Computed values

* CuMgO2 (Cmme, orthorhombic): r²SCAN formation energy per atom -1.9 eV atom⁻¹
* CrVCaO4 (Imma, orthorhombic): GGA-PBEsol average volume per atom 12 Å3/atom
* Ta2PdS2Se4 (C2/m, monoclinic), under biaxial strain of +2% in the (010) plane: PBE+D3(BJ) D(E) averaged from about 0.2 eV below to about 0.2 eV above EF 0.192 states/eV per atom, strain energy Es 5.380 meV atom⁻¹, half-trace of the in-plane stress tensor (compression negative) 2.132 GPa
* GeSiO4 (P6_3, hexagonal), under biaxial strain of -0.5% in the (0001) plane: GGA-PBE effective mass of electrons 0.55 m_e